{"compound": "GdFeO3-type SrRuO3", "method": "r2SCAN", "energy of formation [eV/atom]": -2.02}
{"compound": "Ni2O3", "space_group": "R-3", "experiment": "Ni2O3 (phase not stated): formation enthalpy -489.5 kJ/mol", "method": "r2SCANh", "energy of formation [eV/atom]": -1.17}
{"compound": "Sb2SeS2", "space_group": "R-3m", "method": "r2SCAN+D4", "energy of formation [eV/atom]": -0.23}
{"compound": "Ca2C3H3IBr3", "space_group": "P-3", "method": "r2SCAN", "energy of formation [eV/atom]": -1.15}